[HSE] tetragonal CoNi₂Ga (space group P4/mmm, tetragonal): magnetic moment per atom = 0.7 μ_B/atom
[MS1] tetragonal MnIr₃ (space group P4/mmm, tetragonal), under biaxial strain of +2.25% in the (110) plane, other dimensions fixed (remark: not the ground state): magnetic moment per atom = 0.0 μ_B/atom
[r2SCAN+rVV10] rhombohedral Mn₃Fe₅ (space group R32, rhombohedral): magnetic moment per atom = 3.0 μ_B/atom
[r²SCAN] cubic Mn₃Pt (space group Pm-3m, cubic), under biaxial strain of +3% in the (110) plane, other dimensions fixed: magnetic moment per atom = 2.9 μ_B/atom
[LDA] cubic CmPd₂ (space group Fd-3m, cubic) (remark: not the ground state): magnetic moment per atom = 2.3 μ_B/atom
[TM] orthorhombic FeCo₅Al₃Si₃ (space group Imm2, orthorhombic): magnetic moment per atom = 0.2 μ_B/atom
[r²SCAN] tetragonal VFe₄ (space group I4/mmm, tetragonal) (remark: doubtful): magnetic moment per atom = 1.6 μ_B/atom
[GGA-PBEsol] half-Heusler MnCoTe, +3% [111] uniaxial strain, lateral dimensions fixed: magnetic moment per atom = 1.3 μ_B/atom
[LAK] cubic TiFeNiAl (space group F-43m, cubic), under biaxial strain of +4.5% in the (001) plane, other dimensions fixed (remark: doubtful): magnetic moment per atom = 0.3 μ_B/atom
[LDA] tetragonal ScNb₂Mn₃ (space group P4/mmm, tetragonal), at a pressure of 4 GPa (remark: doubtful: the result may owe much to the strain of another method's geometry): magnetic moment per atom = 0.3 μ_B/atom
[r2SCAN+SOC] L12 Pt₃Ni (space group Pm-3m, cubic), shear strain of +2.25% between the [110] and [001] directions: magnetic moment per atom = 0.4 μ_B/atom
[WC] TiAgCu (space group I4mm): magnetic moment per atom = 0.1 μ_B/atom